Task: estimate the DFT-HSE06 result for a (100)-oriented surface of HfTaAg intermetallic in P4/nmm (film thickness 13.5 Å).
Answer: calculated band gap 0.00 eV

Q: What does r2SCAN+D3(BJ) give for an isolated sheet of Pt$_3$SnS$_2$Se$_6$ in Pm (thickness 1 layer)?
A: The formation energy is -0.37 eV per atom.

Q: What does DFT-PBEsol give for a (100)-oriented surface of NbPd$_7$ intermetallic in I4/mmm (film thickness 3.9 Å)?
A: The calculated band gap is 0.00 eV.

Task: estimate the DFT-PBEsol result for a thin (100)-oriented layer of Y$_8$Ag$_2$Ga intermetallic (about 8 Å thick, orientation given in the ordered crystal's axes, with lithium in place of the outermost silver).
Answer: density of states within about 0.2 eV of the Fermi level 1.343 states/eV per atom

Task: estimate the DFT-HSE06 result for the (010) surface of LaCuO3 in Ama2 (12.7 Å film).
Answer: surface energy 0.98 J/m²

Task: estimate the PET-OMAD-S (machine-learned potential) result for the (110) surface of W4Mo3 in C2/m (8.6 Å film).
Answer: surface energy 3.56 J/m²

Task: estimate the DFT-HSE06 result for Te$_\text{Mg}$ (4-fold site) in Mg$_2$SiO$_4$ in Cmc2$_1$ (1 of 20 replaced).
Answer: substitution energy 9.40 eV

Q: What does DFT-r2SCAN give for a (100)-oriented surface of Co$_2$SrGeP in I4mm (film thickness 3.8 Å)?
A: The density of states within about 0.2 eV of the Fermi level is 0.702 states/eV per atom.

Q: What does HSE06+D3(BJ) give for ordered W$_{0.25}$Mo$_{0.75}$Se$_2$ in P-6m2?
A: The calculated widest gap near the Fermi level is 1.106 eV and the calculated gap between filled and empty levels is 1.106 eV.

Q: What does r2SCAN+rVV10 give for In$_\text{Sb}$ in Sr$_4$SbP$_2$ in I-42d (1 of 4 replaced)?
A: The density of states within about 0.4 eV of the Fermi level is 0.308 states/eV per atom.

Q: What does rev-vdW-DF2 give for Sn4Ge4SeSTe6 in Cm (remark: doubtful: the gap is so narrow that the bands may be inverted)?
A: The electron effective mass is 0.18 electron masses.

Task: estimate the HSE12 result for a sheet of Zr4SnSe10.
Answer: calculated widest gap near the Fermi level 1.332 eV and calculated gap between filled and empty levels 1.332 eV

Task: estimate the DFT-PBEsol result for a (001)-oriented surface of Ra$_2$PdO$_3$ (radium palladium oxide) in Immm (film thickness 20.2 Å).
Answer: surface energy 0.40 J/m²

Q: What does r2SCAN+D3(BJ)-ATM give for the (100) surface of Sc2Ru3In in Cmmm (4.4 Å film)?
A: The surface energy is 2.11 J/m².

Q: What does DFT-r2SCAN give for a (100)-oriented surface of Ir$_2$LaGeSi in I4mm (film thickness 8.3 Å)?
A: The calculated band gap is 0.00 eV.

Q: What does PET-OMAD-S (machine-learned potential) give for neutral V$_\text{Sb}$ in Y$_5$Au$_2$Sb (yttrium gold antimonide) in I4/mcm (supercell size: 32 atoms, reference: pure elements)?
A: The formation energy is 3.75 eV.

Task: estimate the DFT-r2SCAN result for Sr3STeSe in P2/m.
Answer: hole mass (harmonic mean over directions) 0.472 m_e, shear modulus (Hill average) 28.00 GPa, Young's modulus (Hill average) 68.94 GPa, Poisson's ratio (Hill average) 0.231, longitudinal speed of sound in a polycrystal 4.300 km/s and transverse speed of sound in a polycrystal 2.543 km/s

Q: What does DFT (LDA) give for a (001)-oriented surface of alpha-cristobalite SiO$_2$ in P4$_1$2$_1$2 (film thickness 5.3 Å)?
A: The electron affinity is 4.65 eV.
Experiment gives SiO2 (amorphous) an electron affinity of 0.9 eV (300 K, approximate).

Q: What does DFT-r2SCAN give for a (001)-oriented surface of Ca$_3$CrN$_3$ (calcium chromium nitride) in Cmcm (film thickness 10.0 Å)?
A: The surface energy is 0.84 J/m².

Q: What does rev-vdW-DF2 give for Bi$_\text{Ag}$ in α′-InAg$_3$ (1 of 24 replaced) (remark: doubtful)?
A: The density of states within about 0.4 eV of the Fermi level is 0.307 states/eV per atom.

Q: What does DFT-r2SCAN give for SrMg$_6$Al$_2$ intermetallic in P4/mmm?
A: The formation energy is -0.08 eV per atom.

Q: What does r2SCAN+rVV10 give for the (001) surface of CoCu8 in I4/mmm (3.6 Å film) (remark: doubtful)?
A: The density of states within about 0.2 eV of the Fermi level is 0.396 states/eV per atom.

Q: What does DFT (LDA) give for an isolated sheet of NbHfS$_2$Te$_2$ in P2/m (2-layer)?
A: The density of states within about 0.2 eV of the Fermi level is 0.574 states/eV per atom.

Task: estimate the r2SCAN+D3(BJ) result for a sheet of V2Te3 in C2/m (1 layer).
Answer: cleavage energy 0.45 J/m²